First-principles data

According to r2SCAN+rVV10, HfCl4 adsorbed on the bare (110) facet of W (molecularly adsorbed at 0.88 per nm²) has an adsorbate net charge from Bader analysis of -0.65 e and a change in work function on adsorption (ΔΦ) of 0.20 eV.
According to r2SCAN+rVV10, ZnEt2 adsorbed on bare In0.5Ga0.5As(110) (molecularly adsorbed at 0.51 per nm²) (remark: the alloy is an ordered stand-in) has an adsorbate net charge from Bader analysis of 0.00 e and an E_vac(after adsorption) − E_vac(before adsorption) of -0.29 eV.
According to r2SCAN+rVV10, WF6 on an amorphous Al2O3 film surface with [OH] = 7.2 nm⁻² (molecularly adsorbed at 0.90 per nm²) (remark: one small patch, and a learned potential made the glass; the surface is metastable, as it has a lower form; a bond of the surface opens) has an adsorbate net charge from Bader analysis of -0.25 e and an E_vac(after adsorption) − E_vac(before adsorption) of 0.44 eV.
At the rev-vdW-DF2 level, CH2OH adsorbed on the Si-terminated (112) surface of tetragonal WSi2 shows a q_ads (Bader) of -0.61 e, an adsorption-induced work function shift Δφ for a surface area of 1.24 nm² per adsorbate of 0.13 eV and a highest harmonic vibrational frequency of the adsorbate of 3514 cm⁻¹.
According to rev-vdW-DF2, Pt(111) with adsorbed CHCHC has a q_ads (Bader) of -0.22 e, an adsorption-induced work function shift Δφ for a surface area of 1.29 nm² per adsorbate of -0.54 eV and a highest harmonic vibrational frequency of the adsorbate of 3048 cm⁻¹.
At the rev-vdW-DF2 level, SiBrI on Si-terminated Mo3Si(110) (remark: some starts fell apart, so it may be short-lived) shows a q_ads (Bader) of -0.24 e, an adsorption-induced work function shift Δφ for a surface area of 1.35 nm² per adsorbate of 0.15 eV and a highest harmonic vibrational frequency of the adsorbate of 439 cm⁻¹.
According to rev-vdW-DF2, the Si-terminated TiSi(210) slab with N(CH3)2 adsorbed (bulk axes b < c < a) has a q_ads (Bader) of -0.74 e, an adsorption-induced work function shift Δφ for a surface area of 0.97 nm² per adsorbate of -0.65 eV and a highest harmonic vibrational frequency of the adsorbate of 3022 cm⁻¹.
According to rev-vdW-DF2, the Si-terminated MoSi2(10-11) slab (hexagonal bulk structure) with CHCHCHCC adsorbed has a q_ads (Bader) of -3.46 e, an adsorption-induced work function shift Δφ for a surface area of 1.07 nm² per adsorbate of -0.40 eV and a highest harmonic vibrational frequency of the adsorbate of 3066 cm⁻¹.